Computed values

Within HSE06, La on Hf's site next to Sc on Hf's site in HfZrO4 (space group Pc) (polar orthorhombic phase, Hf and Zr in alternate (001) planes, charge -1, spin 1/2, about C1 symmetry, nucleus: La with 8 O at 2.30 to 2.94 Å, part of the defect, 2.31 Å from the atom with the most spin) (remark: this charge is never the stable one; the isotropic part lacks core polarization) is found to have a ¹³⁹La Fermi contact hyperfine coupling of 133 MHz and an anisotropic ¹³⁹La hyperfine coupling constant b (A∥ = a + 2b) of 46.2 MHz.
Within r²SCAN, a N-for-O substitution complexed with a Si antisite on the Hf site in HfSiO4 (hafnium silicate) (space group I41/amd) (charge -1) (remark: such values missed their lab check; the frozen core may make Si's shifts 10 to 20% too large) is found to have an initial-state Si 2p core-level binding energy shift relative to the pristine crystal for an atom 0.9 Å from the defect center of 1.60 eV, an initial-state Si 2p core-level binding energy shift relative to the pristine crystal for an atom 2.5 Å from the defect center of -0.56 eV, an initial-state Si 2p core-level binding energy shift relative to the pristine crystal for an atom 3.2 Å from the defect center of 0.02 eV, an initial-state Si 2p core-level binding energy shift relative to the pristine crystal for an atom 3.4 Å from the defect center of -0.88 eV and an initial-state Si 2p core-level binding energy shift relative to the pristine crystal for an atom 4.7 Å from the defect center of -0.56 eV.
the reaction Ru(C2H5)Cp(CO)2* → RuCp(CO)2* + C2H5* on Ru(0001) precovered with 5.0 C2H5 per nm² (1.59 nm² cell) was studied in rev-vdW-DF2 (remark: this method missed its lab check on clean surfaces' barriers; the layer rearranges into a higher form than its reference, and a lower one may exist; the search may have missed a lower arrangement of the layer), where its intrinsic activation energy of the surface step, from the adsorbed reactant equals 0.80 eV.
Within DD-r2SCAN + one-dimensional multiphonon theory with HSE06 coupling, a N-for-O substitution complexed with the O vacancy in monoclinic gallium oxide (on the O site with 4 Ga neighbours at a mean 2.01 Å and the O site with 4 Ga neighbours at a mean 2.01 Å, net spin 1 μB at charge +2 and 0 μB at charge +1, in a metastable form at charge +2) (remark: other routes probably dominate; depends on where the coupling is taken; such values missed their lab check badly, and real capture can be far faster) is found to have a direct MPE electron capture cross section at 300 K (initial charge +2) of 6.5e-22 cm².
An O atom (bonded to 3 In; to 4 In without the defect; 3.20 Å from the defect) at an O vacancy with one H 2.3 Å away (charge -1; as H on metal; the missing O was bonded to 1 In and 2 Zn; the metals nearest to the vacant site are Zn at 1.5 Å, Zn at 1.6 Å, In at 1.8 Å, In at 3.0 Å and In at 3.7 Å) in amorphous indium-zinc oxide (5:1 In:Zn) was studied in r²SCAN (remark: not checked against measurements; a learned potential made the glass; it may ionize in a larger cell; metals trap two of the electrons, and in HSE06 such forms are almost never as stable as charge +1; without the cell's charged background, about 0.2 eV higher per unit of positive charge; with the core hole its sign may differ), where its initial-state O 1s core-level binding energy shift relative to the O average in the defect-free film equals -0.42 eV and its initial-state O 1s core-level binding energy shift relative to the same atom in the defect-free structure equals -0.28 eV.
A Zr-for-Ga substitution in ordered Ga0.75Al0.25P (space group P-43m) (an ordered alloy) was studied in r2SCAN with HSE06 band edges (remark: this method missed its lab check), where its highest stable defect charge state equals 1 e and its lowest value of q among the stable charge states equals -1 e.
An F atom (bonded to C; one of 2 alike) of intact adsorbed CF2 on F/a-Al2O3 at 7.2 F atoms nm⁻² (coverage 0.90 per nm²) was studied in PBEsol ΔSCF on r2SCAN+rVV10 geometries (remark: its lab check passed, but had no case like this; one small patch, and a learned potential made the glass; the surface is metastable, as it has a lower form; at best metastable, as a reacted form is lower; less sure, as electrons probably drifted into a level that the hole pulls down), where its EB(F 1s) (adsorbate-free surface E_vac = 0, calibrated to one experimental line) equals 695.84 eV.
Within HSE06 on r2SCAN+rVV10 geometries, Mg,Ta-codoped polar orthorhombic HfO2 (Pca2₁) with 3.12% Mg and 6.25% Ta on the cation sites (stress-free, one quasi-random Hf29Ta2MgO64 cell, uniform polarization reversal through the tetragonal structure) is found to have a calculated Eg (at the transition state) of 5.56 eV.
the reaction Al(CH3)3* → Al(CH3)2* + CH3* on Rh(211) precovered with 1.7 hfac per nm² (1.78 nm² cell, hfac: hexafluoroacetylacetonate) was studied in RPBE//rev-vdW-DF2 (remark: the layer rearranges into a higher form than its reference, and a lower one may exist; an adsorbed state may be short-lived; it may split as it lands; the layer has a lower arrangement that the search missed; the search may have missed a lower arrangement of the layer; the reactant is unbound in this method, so this means little), where its intrinsic activation energy of the surface step, from the adsorbed reactant equals 0.41 eV.
Within HSE06 ΔSCF on r2SCAN+rVV10 geometries, a C atom (in a molecule with no bond to the surface; bonded to 3 H and C; one of 3 alike) of intact adsorbed tBuNHNH2 on (101) face of alpha-cristobalite SiO2 carrying 4.9 hydroxyls per square nanometre as single silanols (coverage 0.61 per nm²) (remark: not checked against measurements) is found to have a core-level C 1s binding-energy shift (relative to C bonded to 3 H and C in gaseous tBuNHNH2, a mean over 3 such atoms) of 0.63 eV.
titanium-doped ZrO2, antipolar orthorhombic phase (Pbca), dopant concentration 12.5% of cation sites (clamped to the polar phase's (111) plane at -2% biaxial strain, in its own lowest orientation, one quasi-random Zr28Ti4O64 cell) was studied in PBEsol (remark: not checked against measurements), where its shortest axis of the pseudocubic unit cell equals 4.950 Å, its intermediate pseudocubic lattice parameter equals 5.005 Å and its largest pseudocubic lattice parameter equals 5.183 Å.
Within r2SCAN+rVV10, a shorted capacitor of polar (Pca21) HfO2 (001) between W(110) electrodes (8 cation planes thick, bcc W strained to fit the film, abrupt single-domain model, polarization counted from cubic fluorite, with 1/2 O removed and 1/2 N added for each outermost cation at its top interface, polarized away from the top interface, at the interface that the polarization points toward) (remark: not checked against measurements) is found to have a d(outermost film cations–first electrode plane) of 2.55 Å, a vertical buckling in the electrode's terminating layer at the interface of 0.35 Å, a total Bader charge in the interface-side half of the electrode slab of -0.17 e/nm², an average atoms-in-molecules (AIM) charge q(O) of the film's outermost oxygen of -1.26 e and a largest outward offset of the film's O from its terminal cation layer of 0.87 Å.